monoclinic Pd4BiSe (space group C2/m, monoclinic), Pt-for-Pd substitution (next to 1 Bi, 7 Pd and 3 Se), 1/16 substitution; LDA; density of states within about 0.4 eV of the Fermi level 0.512 states/eV per atom
rhombohedral Nb6Zn7 (space group R-3m, rhombohedral), In-for-Zn substitution (6-fold site), 1/28 substitution; PBEsol; density of states within about 0.4 eV of the Fermi level 0.649 states/eV per atom